Simulation summary

Conduction electrons in CaBi₂Te₄ in R-3m was studied in HSE06 + SOC, where its Seebeck coefficient at 600 K and a carrier concentration of 1e+18 cm⁻³ equals -138 uV/K, its Seebeck coefficient at 600 K and a carrier concentration of 1e+19 cm⁻³ equals -160 uV/K and its Seebeck coefficient at 600 K and a carrier concentration of 1e+20 cm⁻³ equals -80 uV/K.
Holes in As2Te2Se in R-3m was studied in HSE06 + SOC, where its Seebeck coefficient at 600 K and a carrier concentration of 1e+18 cm⁻³ equals 621 uV/K, its Seebeck coefficient at 600 K and a carrier concentration of 1e+19 cm⁻³ equals 440 uV/K, its Seebeck coefficient at 600 K and a carrier concentration of 1e+20 cm⁻³ equals 251 uV/K and its Seebeck coefficient at 600 K and a carrier concentration of 1e+21 cm⁻³ equals 100 uV/K.